Calculated properties

We ran PET-OMAD-S (machine-learned potential) on Zn2GeSiN4 in P21 and found that its energy of formation is -0.6 eV/atom.

When a sheet of BiSbSe3 (+1.5% biaxial strain in its plane) is calculated with r2SCAN+D4 (remark: doubtful), the ionization energy is 6.0 eV.

We ran PET-OMat-S (machine-learned potential) on ordered Sn0.75Si0.25O2 in #3 (uniaxial [100] strain of +3%, laterally clamped) and found that its energy relative to the unstrained cell is 8.252 meV/atom and its uniaxial stress, positive in tension is 7.803 GPa.

When Re3B in #63 (-1.5% uniaxial deformation along [100]) is calculated with PBEsol, the longest distance from B to its first shell of neighbours is 2.229 Å and the mean transverse strain is 0.501 %.

When SiO2 in #15 ((001) in-plane biaxial strain of -1.5%) is calculated with PBE, the mean electron mass is 0.53 m_e. When SiO2 (amorphous) is measured, the electron mass is 0.5 m_e (film, tunnelling effective mass, thermally grown thin oxide, Fowler-Nordheim tunnelling).

We ran r2SCAN on ordered Ge0.5Si2.5N4 in #166 and found that its mean electron mass is 0.33 m_e.

When ordered Ti0.5Hf0.5C in #160 is calculated with LDA (remark: doubtful: the gap is so narrow that the bands may be inverted), the hole mass (harmonic mean over directions) is 1.383 m_e.

When α-CoSO4 (AFM, alternating (001) planes) is calculated with r2SCAN+rVV10 (remark: doubtful: it includes the strain energy of another functional's geometry), the energy relative to the ferromagnetic start is -8.83 meV per Co atom.